Simulation summary

At the r2SCAN meta-GGA level, a neutral vacancy on the Ca sublattice (V_Ca) in AlGa3Ca (I4mm) (25-atom host supercell) shows a density of states within about 0.4 eV of the Fermi level of 0.264 states/eV per atom.
According to r2SCAN meta-GGA, HfSc4N4 (I4/m) has a density of states within about 0.4 eV of the Fermi level of 0.322 states/eV per atom.
According to r2SCAN meta-GGA, WHfC (P31m) has a density of states within about 0.4 eV of the Fermi level of 0.439 states/eV per atom.
At the HSE06 hybrid DFT level, Zr incorporated on the Sc sublattice (Zr_Sc) in Ni4ScLa (F-43m) (1-in-4 replacement) shows a density of states within about 0.4 eV of the Fermi level of 0.424 states/eV per atom.
At the r2SCAN+SOC level, Mg12In3Bi (P4/mmm) (remark: doubtful) shows a density of states within about 0.4 eV of the Fermi level of 0.350 states/eV per atom.
At the HSE06 hybrid DFT level, a neutral Ti-on-Sn antisite in MgTi2Sn (P4/mmm) (32-atom cell) shows a density of states within about 0.4 eV of the Fermi level of 0.721 states/eV per atom.
According to SCAN+rVV10, a neutral vacancy on the Ta sublattice (V_Ta) in AlTa (P63/mmc) (36-atom host supercell) has a density of states within about 0.4 eV of the Fermi level of 0.581 states/eV per atom.
According to r2SCAN meta-GGA, Al incorporated on the Zn sublattice (Al_Zn) (6-fold site) in Zn7Ta6 (R-3m) (14.3% Al substitution) has a density of states within about 0.4 eV of the Fermi level of 0.422 states/eV per atom.
At the SOGGA level, Ni2ZrGe3 (I4/mmm) shows a density of states within about 0.4 eV of the Fermi level of 0.416 states/eV per atom.
At the GGA-PBEsol level, S incorporated on the O sublattice (S_O) in ZnIrBa2O6 (Fm-3m) (4.17% S substitution) (remark: not the ground state; doubtful: the moment doesn't fit the electron count, so bands are partly filled on this k-mesh) shows a density of states within about 0.4 eV of the Fermi level of 0.388 states/eV per atom, a spin polarisation near the Fermi level of 10.47 %, a net spin moment of the cell of 4.969 μB and a largest spin moment on one atom of 1.056 μB.
At the SCAN+rVV10 level, A15 Nb3Si shows a density of states within about 0.4 eV of the Fermi level of 1.014 states/eV per atom.
At the WC level, a neutral vacancy on the P sublattice (V_P) in AlBaP2O8 (P-3m1) (36-atom host supercell) (remark: doubtful: the average over energy may be far from the value at the Fermi level itself, and can even change the other way) shows a density of states within about 0.4 eV of the Fermi level of 0.484 states/eV per atom.
According to GGA-PBEsol, Hf5Co2Pt (Fmmm) has a density of states within about 0.4 eV of the Fermi level of 1.060 states/eV per atom.
At the r2SCAN meta-GGA level, Ni2Mo3N (P4132) (remark: doubtful: the average over energy may be far from the value at the Fermi level itself, and can even change the other way) shows a density of states within about 0.4 eV of the Fermi level of 0.604 states/eV per atom.
According to r2SCAN+D3(BJ), NbSn2VS8 (P2/m) has a density of states within about 0.4 eV of the Fermi level of 0.213 states/eV per atom, a spin polarisation near the Fermi level of 70.08 % and a largest spin moment on one atom of 1.622 μB.
At the optPBE-vdW level, Hf substituting for Ti in B19 TiAu (Pmma) (1 in 16) shows a density of states within about 0.4 eV of the Fermi level of 0.979 states/eV per atom, a spin polarisation near the Fermi level of 14.79 %, a net spin moment of the cell of 14.14 μB and a largest spin moment on one atom of 0.752 μB.
According to r2SCAN+D3(BJ), a neutral vacancy on the Ba sublattice (V_Ba) in AuPt2Ba6 (P-31m) (27-atom host supercell) (remark: doubtful) has a density of states within about 0.4 eV of the Fermi level of 0.612 states/eV per atom.
According to GGA-PBEsol, a neutral vacancy on the Ti sublattice (V_Ti) (next to 4 Cu, 2 Mo and 8 Ti) in Cu2MoTi5 (I4/mmm) (32-atom host supercell) has a density of states within about 0.4 eV of the Fermi level of 1.207 states/eV per atom.
According to r2SCAN+rVV10, AlMo4Si3Ge4 (Imm2) has a density of states within about 0.4 eV of the Fermi level of 0.285 states/eV per atom and an energy of mixing from MoAlGe and MoSiGe in the I4mm structure of -18.05 meV/atom.
At the r2SCAN+SOC level, a neutral Mo antisite on the Ta site (Mo_Ta) (next to 4 Mo and 4 Nb) in Mo3NbTa4 (Pmmm) (32-atom host supercell) shows a density of states within about 0.4 eV of the Fermi level of 0.856 states/eV per atom.
According to r2SCAN meta-GGA, CuMg3O4 (Pm-3m) has a density of states within about 0.4 eV of the Fermi level of 0.167 states/eV per atom and an energy of mixing from MgO and CuO in the Fm-3m structure of -20.20 meV/atom.
At the DFT-LDA level, A15 AuV3 shows a density of states within about 0.4 eV of the Fermi level of 1.455 states/eV per atom.
At the r2SCAN+SOC level, AlMoNb2C2 (P3m1) shows a density of states within about 0.4 eV of the Fermi level of 0.459 states/eV per atom.
According to GFN1-xTB (tight binding), Ti5NbO12 (C2/m) has a density of states within about 0.4 eV of the Fermi level of 0.539 states/eV per atom.
At the r2SCAN+SOC level, a neutral Al antisite on the Ti site (Al_Ti) (6-fold site) in Al2Ti3Hf2C3 (R-3m) (40-atom host supercell) shows a density of states within about 0.4 eV of the Fermi level of 0.292 states/eV per atom.
According to SG4, Ni3PtY2Si4 (P-4m2) has a density of states within about 0.4 eV of the Fermi level of 0.475 states/eV per atom.
According to r2SCAN meta-GGA, Sn incorporated on the Ni sublattice (Sn_Ni) in hexagonal nickel nitride (1-in-18 replacement) has a density of states within about 0.4 eV of the Fermi level of 0.530 states/eV per atom.
At the r2SCAN meta-GGA level, P incorporated on the C sublattice (P_C) (next to 3 Mo and 3 Ti) in MoTi2C2Si (P-6m2) (1-in-16 replacement) shows a density of states within about 0.4 eV of the Fermi level of 0.371 states/eV per atom.
According to GGA-PBEsol, Zr3SiC (Cmcm) has a density of states within about 0.4 eV of the Fermi level of 0.653 states/eV per atom, a shear modulus (Hill average) of 94.42 GPa, a Young's modulus (Hill average) of 236.4 GPa and a Poisson's ratio (Hill average) of 0.252.
At the GGA-PBEsol level, Ni substituting for Mn (site 1 of 2) in RuMn3S6 (R-3) (1 in 9) (remark: not the ground state) shows a density of states within about 0.4 eV of the Fermi level of 0.638 states/eV per atom, a spin polarisation near the Fermi level of -16.80 %, a net spin moment of the cell of 18.97 μB and a largest spin moment on one atom of 2.367 μB.
According to r2SCAN meta-GGA, Pt substituting for Au (next to 5 Au, 4 Ca and 1 Sc) in CaScAu4 (P4/mmm) (1 in 16) has a density of states within about 0.4 eV of the Fermi level of 0.435 states/eV per atom.
According to r2SCAN meta-GGA, In incorporated on the Si sublattice (In_Si) (next to 4 Ni) in NiVSi (P3m1) (1-in-12 replacement) has a density of states within about 0.4 eV of the Fermi level of 0.544 states/eV per atom, a spin polarisation near the Fermi level of 7.09 %, a net spin moment of the cell of 8.006 μB and a largest spin moment on one atom of 1.130 μB.